Formula	Symmetry	Theory	Remark	top zone-centre optical mode [1/cm]
NbVC	P3m1	LDA	without LO-TO splitting	668
In2CTe	R3m	PET-OMat-S (machine-learned potential)	without LO-TO splitting	471